Calculated properties

| compound | space group | method | result | experiment |
|---|---|---|---|---|
| Mg2O6PbZr | R3 | DFT-r2SCAN | density 6.18 g/cm³; energy above competing phases 68 meV/atom; cohesive energy 5.44 eV/atom | - |
| AlCsO2 | Fd-3m | DFT-r2SCAN | density 4.75 g/cm³; energy above competing phases -161 meV/atom; cohesive energy 5.26 eV/atom | - |
| AuCaSb | F-43m | DFT-r2SCAN | density 7.70 g/cm³; energy above competing phases -102 meV/atom; cohesive energy 3.59 eV/atom; states at Fermi level 0.01 per eV per atom | - |
| Al3SiTi4 | P4/mmm | DFT-r2SCAN | density 4.00 g/cm³; energy above competing phases 100 meV/atom; cohesive energy 4.74 eV/atom; states at Fermi level 0.58 per eV per atom | - |
| B2N4Sr3 | Pm-3m | DFT-r2SCAN | density 3.81 g/cm³; energy above competing phases 7 meV/atom; cohesive energy 5.38 eV/atom | B2N4Sr3 (α, cubic, Im-3m): density 3.8 g/cm³ (calculated from X-ray cell) |
| Be3CdTe4 | I-42m | r2SCAN+rVV10 | density 5.38 g/cm³; energy above competing phases 37 meV/atom; cohesive energy 3.31 eV/atom | - |
| GaMg2Pt | F-43m | DFT-r2SCAN | density 8.11 g/cm³; energy above competing phases 177 meV/atom; cohesive energy 3.52 eV/atom; states at Fermi level 0.25 per eV per atom | - |
| O12Pt2Ru3Zn | P-42_1m | DFT-r2SCAN | density 8.23 g/cm³; energy above competing phases 13 meV/atom; cohesive energy 4.66 eV/atom; states at Fermi level 0.16 per eV per atom | - |
| Al3FeZr2 | P6_3/mmc | DFT-r2SCAN | density 5.20 g/cm³; cohesive energy 4.98 eV/atom; states at Fermi level 0.59 per eV per atom | - |
| LaRuIrSi2 | I-4m2 | DFT-PBEsol | density 9.38 g/cm³; energy above competing phases -18 meV/atom; states at Fermi level 0.48 per eV per atom | - |
| CCuKO3 | C2/m | DFT-r2SCAN | density 3.24 g/cm³; energy above competing phases 28 meV/atom; cohesive energy 4.93 eV/atom | - |
| SnTe | I4/m | r2SCAN+rVV10 | density 5.90 g/cm³; energy above competing phases 64 meV/atom; cohesive energy 3.20 eV/atom | SnTe (Fm-3m): cohesive energy 568 kJ/mol (heats of formation); SnTe (cubic, Fm-3m): density 6.5 g/cm³ (298 K) |